Computed values

- LiBS2 (lithium metathioborate) (R3m), at p = 6 GPa: PBE0@PBE computed Eg^dir 3.159 eV
- cubic SrSnO3 (Pm-3m): r2SCAN (remark: without LO-TO splitting) top zone-centre optical mode 703 cm⁻¹
- HfTiNb2O8 (C222): MACE-MPA-0 (machine-learned potential) bulk modulus B 135 GPa
- Ba1 Ca1 O6 Zr2 (P4/mmm): LDA computed Eg^dir 3.423 eV